Simulation summary

| formula | symmetry | case | theory | result |
|---|---|---|---|---|
| BiCl6Cs2Na | Fm-3m | - | r2SCAN+rVV10 | bulk modulus 24 GPa |
| Sc5O2 | C2/c | - | r²SCAN | mean atomic volume 17 Å³/atom |
| Co16MoO37Te7 | P1 | - | r2SCAN+U+rVV10 | calculated energy band gap 1.2 eV |
| CaNaP | P-62m | - | G₀W₀@r2SCAN | smallest vertical quasi-particle gap at the G₀W₀ level with an r²SCAN reference 2.59 eV; lowest direct bandgap relative to the fundamental bandgap (one-shot GW from r2SCAN) 0.00 eV |
| Tl2PbTiO4 | Pmn21 | - | HSE06 | calculated lowest direct bandgap 3.38 eV; calculated band gap in the presence of spin-orbit coupling 2.45 eV; density ρ 7.25 g cm⁻³; E_compound − E_competing phases 81 meV/atom |
| CaF2KNSr | P3m1 | - | an optimally tuned hybrid (PBE-based, with a spin-orbit correction) | calculated difference between the minimum direct gap and the fundamental gap with the optimally tuned hybrid functional 0.04 eV |
| CaFe2O4-type CaGa2O4 | - | (011) surface plane | r²SCAN | E_surf 1.5 J/m² |
| AgCu5O12Pt6 | P2/m | - | r²SCAN | site magnetic moment (max.) 0.58 μB; μ0M 0.00 T; magnitude of the spin polarisation of the Fermi-level density of states 0.00 % |